Simulation summary

compound & space group & system & theory & remark & isotropic ²⁷Al hyperfine coupling a [MHz] & axial ²⁷Al hyperfine coupling b (A∥ = a + 2b) [MHz] \\
\hline
corundum (Al$_2$O$_3$) & - & $\mathrm{Nb_{Al}}$ center, charge +1, spin 1/2, about C1 symmetry, nucleus: Al with 6 O at 1.82 to 2.01 Å, 2.87 Å from the atom with the most spin & DD-PBE0 on HSE06 geometries & the isotropic part lacks core polarization & 13.2 & 0.73 \\
wurtzite AlN & - & $\mathrm{O_{N}}$-$\mathrm{Zr_{Al}}$ pair, charge +1, spin 1/2, about Cs symmetry, nucleus: Al with 4 N at 1.88 to 1.90 Å, 3.28 Å from the atom with the most spin, mean of 2 alike & HSE06 hybrid DFT & the isotropic part lacks core polarization & 3.82 & 0.75 \\
α-quartz GeO2 & P3121 & Al on Ge's site next to Hf on Ge's site, charge 0, spin 1/2, about C1 symmetry, nucleus: Al with 4 O at 1.71 to 1.81 Å, part of the defect, 1.81 Å from the atom with the most spin & r2SCAN on HSE06 geometries & HSE06, which gave the structure, may spread the hole too far; the isotropic part lacks core polarization & -29.0 & 0.49 \\